First-principles data

crystal & system & method & remark & −E$_{ads}$, relative to the free atom (positive for stable adsorption) [eV] \\
\hline
single W adatom on H-terminated Si(111) (one H per surface Si atom) & with any surface reaction taken into account & HSE06+D3(BJ)//r2SCAN+rVV10 & the same calculation in r2SCAN+rVV10 missed its lab check; it reacts with the surface, and a lower structure may well be missing & 4.61 \\
single Ru adatom on clean TiN(100) & unreacted on the surface & DFT-PBEsol & the same calculation in r2SCAN+rVV10 missed its lab check & 4.56 \\
single Mo adatom on α-cristobalite SiO2(101) with 4.9 single silanols per nm² & unreacted on the surface & r2SCAN+rVV10 & this method missed its lab check; rests on an intact structure that is metastable against reacting with the surface & 0.38 \\